Simulation summary

MnCu (P4/mmm) by r2SCAN → modulus of rigidity (G) 65 GPa, E-modulus 164 GPa
SrMg2Pt (Cmcm) by r2SCAN → modulus of rigidity (G) 22 GPa, E-modulus 57 GPa
Fe2CaSi2 (I4/mmm) by r2SCAN → modulus of rigidity (G) 67 GPa, E-modulus 162 GPa
VMnO2 (R-3m) by r2SCAN → modulus of rigidity (G) 65 GPa, E-modulus 174 GPa
MnNb3 (Pm-3n) by r2SCAN → modulus of rigidity (G) 84 GPa, E-modulus 214 GPa
Mn5PdPt4 (P4/m) by r2SCAN → modulus of rigidity (G) 90 GPa, E-modulus 230 GPa
Ni9ZrHf2 (P63/mmc) by r2SCAN → modulus of rigidity (G) 83 GPa, E-modulus 217 GPa
Cu2MnP2O8 (P1) by r²SCAN+U → modulus of rigidity (G) 48 GPa, E-modulus 124 GPa